DFT results

Calculations on a free-standing 2D crystal of Sn2TeSSe2 with PW91 (remark: doubtful) yield a work function of 5.1 eV. Calculations on a free-standing 2D crystal of SnVSe4 (in-plane εxx = εyy = +1.6%) with DFT-PBEsol yield a work function of 5.5 eV. With hybrid DFT (HSE06), we obtain for a free-standing 2D crystal of GeZrBi2Br2 (remark: doubtful: this k-mesh is coarse for a metal) a work function of 4.6 eV. Calculations on a free-standing 2D crystal of VWSSe3 with DFT (r2SCAN) (remark: doubtful) yield a work function of 5.4 eV. Calculations on a free-standing 2D crystal of vanadium oxymonochloride (in-plane εxx = εyy = -1%) with DFT-PBEsol yield a work function of 5.1 eV. Calculations on a free-standing 2D crystal of cadmium monoxide (in-plane εxx = εyy = +1.2%) with PBE+D3(BJ) (remark: doubtful: the cell's symmetry or starting geometry may have kept it from a lower structure) yield a work function of 4.2 eV. With r2SCAN+rVV10, we obtain for a free-standing 2D crystal of NbWTe4 a work function of 5.0 eV. With WC, we obtain for a free-standing 2D crystal of Hg2PBr (remark: doubtful) a work function of 4.0 eV. Calculations on a free-standing 2D crystal of ZrWS4 (-1% in-plane uniaxial strain perpendicular to the shortest lattice vector) with DFT-PBEsol yield a work function of 6.1 eV. With revPBE, we obtain for a sheet of WSe2 (on the lattice of TiSe2) a work function of 4.6 eV. Calculations on a free-standing 2D crystal of SnAs2Se2Te2 (with the lattice vectors of SnSb2Se2Te2) with rVV10 (remark: doubtful) yield a work function of 5.1 eV. Calculations on a sheet of GeBi2S4 (on the lattice of GeBi2Se4) with SCAN (remark: doubtful) yield a work function of 6.4 eV. Calculations on a sheet of FeSe with hybrid DFT (HSE06) (remark: doubtful: this k-mesh is coarse for a metal) yield a work function of 4.5 eV. Calculations on a free-standing 2D crystal of titanium(IV) telluride (in-plane εxx = εyy = +1.2%) with DFT (r2SCAN) yield a work function of 5.0 eV. With rev-vdW-DF2, we obtain for a free-standing 2D crystal of vanadium(IV) selenide a work function of 5.2 eV. With hybrid DFT (HSE06), we obtain for a sheet of HfMoTe4 (-0.8% biaxial strain in its plane) (remark: doubtful: the k-mesh, or the interpolation on it, may be too coarse) a work function of 5.5 eV. Calculations on a free-standing 2D crystal of Fe2PCl with hybrid DFT (HSE06) (remark: doubtful: this k-mesh is coarse for a metal) yield a work function of 5.4 eV. Calculations on a free-standing 2D crystal of SnCuO2 with DFT (r2SCAN) (remark: doubtful) yield a work function of 5.3 eV. With DFT-PBE, we obtain for a free-standing 2D crystal of VSn2Se6 a work function of 5.6 eV. With WC, we obtain for a free-standing 2D crystal of NbHfS4 a work function of 5.5 eV. With DFT-PBEsol, we obtain for a free-standing 2D crystal of Sn3WS7Se (remark: doubtful) a work function of 5.8 eV. With PW91, we obtain for a free-standing 2D crystal of NbHf3Se8 a work function of 5.1 eV. Calculations on a sheet of HfPtSe3Te (-0.8% biaxial strain in its plane) with DFT-PBEsol (remark: doubtful) yield a work function of 4.5 eV. With DFT (r2SCAN), we obtain for a sheet of Sb2TaNbS8 a work function of 5.6 eV. Calculations on a free-standing 2D crystal of niobium(IV) sulfide with DFT-PBE yield a work function of 5.3 eV. With RPBE, we obtain for a free-standing 2D crystal of TiSTe (in-plane εxx = εyy = -2%) (remark: doubtful) a work function of 5.1 eV. Calculations on a free-standing 2D crystal of SnCaSe2Te (with the lattice vectors of PbSnSe2Te) with rev-vdW-DF2 (remark: doubtful) yield a work function of 5.5 eV. Calculations on a free-standing 2D crystal of WReTe4 with WC yield a work function of 4.3 eV. Calculations on a free-standing 2D crystal of Zr2Mo2Se3Te5 with PBE+D3(BJ) (remark: doubtful) yield a work function of 4.6 eV. Calculations on a sheet of Ti4SeS7 with DFT-PBE yield a work function of 5.6 eV. Calculations on a free-standing 2D crystal of Ti3S4Se2 with DFT-PBEsol yield a work function of 5.6 eV. Calculations on a sheet of TaSe2 (on the lattice of TaS2) with DFT (r2SCAN) yield a work function of 4.7 eV.